1. otherwise H-covered Si(110), band of the bend of SiH bonded to three Si (2 modes per cell) at the reacting site before the step SiH2Cl* → SiH* + HCl(g) (at two bonded surface atoms (Ge-SiH2Cl and Ge-H)), 1.3 nm² cell: rev-vdW-DF2 intensity-weighted band centre (harmonic) 607 1/cm